Compound & Symmetry & Case & Method & Result \\
\hline
cooperite (platinous sulfide) & - & sheared by +3.6% between the [110] and [001] axes & r2SCAN meta-GGA & elastic strain energy 2.193 meV atom⁻¹; shearing stress 1.049 GPa \\
ordered Ge$_{0.5}$Si$_{0.5}$O$_2$ & P2$_1$ & uniaxial strain ε = +2% along [100] & PET-OMat-S (machine-learned potential) & elastic strain energy 1.024 meV atom⁻¹; uniaxial stress (+ tensile, − compressive) 1.073 GPa \\
cubic double perovskite Cs$_2$InSbBr$_6$ & - & (111) in-plane biaxial strain of -2% & GGA-PBE & elastic strain energy 1.424 meV atom⁻¹; average in-plane stress (σ$_{xx}$ + σ$_{yy}$)/2 (tensile > 0) -0.265 GPa \\
NbOI2 & C2 & -2% uniaxial strain along [001] & MACE-MPA-0+D3(BJ) (machine-learned potential) & elastic strain energy 2.439 meV atom⁻¹; uniaxial stress (+ tensile, − compressive) -1.423 GPa \\
Cd$_3$STe$_2$ & Cm & (001) in-plane biaxial strain of -2.4% & PET-OMAD-S (machine-learned potential) & elastic strain energy 7.812 meV atom⁻¹; average in-plane stress (σ$_{xx}$ + σ$_{yy}$)/2 (tensile > 0) -1.692 GPa \\
ordered AlP$_{0.25}$Sb$_{0.75}$ & P$\bar{4}$m2 & sheared by +3% between the [001] and [110] axes & GGA-PBEsol & elastic strain energy 2.978 meV atom⁻¹; shearing stress 1.185 GPa \\
Ge5C3 & P-43m & +2% uniaxial strain along [001] & DFT-LDA & elastic strain energy 3.666 meV atom⁻¹; uniaxial stress (+ tensile, − compressive) 4.407 GPa \\
BaSb$_2$ & P2$_1$/m & uniaxial strain ε = +3% along [010] & PET-MAD-S 1.6 (machine-learned potential) & elastic strain energy 4.102 meV atom⁻¹; uniaxial stress (+ tensile, − compressive) 1.222 GPa \\
NbMoS4 & P-3m1 & +1.6% biaxial strain in the (0001) plane, other dimensions held & PBE+D3(BJ) & elastic strain energy 6.865 meV atom⁻¹; average in-plane stress (σ$_{xx}$ + σ$_{yy}$)/2 (tensile > 0) 3.969 GPa \\
ordered In$_{0.125}$Ga$_{0.875}$P$_{0.125}$As$_{0.875}$ & Cm & (001)-plane biaxial strain: +3%, cell clamped out of plane & GGA-PBE & elastic strain energy 17.50 meV atom⁻¹; average in-plane stress (σ$_{xx}$ + σ$_{yy}$)/2 (tensile > 0) 3.771 GPa \\
ordered CuS$_{0.5}$Se$_{0.5}$ & P3m1 & (0001) in-plane biaxial strain of -1.5% & SevenNet-0 (machine-learned potential) & elastic strain energy 3.290 meV atom⁻¹; average in-plane stress (σ$_{xx}$ + σ$_{yy}$)/2 (tensile > 0) -1.638 GPa \\
Ga2Al2SbPAs2 & Aem2 & -4.5% biaxial strain in the (010) plane & MACE-MPA-0 (machine-learned potential) & elastic strain energy 43.45 meV atom⁻¹; average in-plane stress (σ$_{xx}$ + σ$_{yy}$)/2 (tensile > 0) -6.477 GPa \\
RbN2 & I4/mmm & -1.5% biaxial strain in the (100) plane & PET-OMat-S (machine-learned potential) & elastic strain energy 1.247 meV atom⁻¹; average in-plane stress (σ$_{xx}$ + σ$_{yy}$)/2 (tensile > 0) -0.639 GPa \\
scheelite-type NaO$_4$I & - & (001) in-plane biaxial strain of +3% & GGA-PBE & elastic strain energy 2.932 meV atom⁻¹; average in-plane stress (σ$_{xx}$ + σ$_{yy}$)/2 (tensile > 0) 1.116 GPa \\
Nb$_3$Sb & Pm$\bar{3}$n & +2% axial strain along [110] at fixed cross-section & GGA-PBE & elastic strain energy 5.986 meV atom⁻¹; uniaxial stress (+ tensile, − compressive) 5.253 GPa \\
yellow-phase caesium lead triiodide & - & sheared by +2.4% between the [001] and [010] axes & GGA-PBEsol & elastic strain energy 0.554 meV atom⁻¹; shearing stress 0.170 GPa \\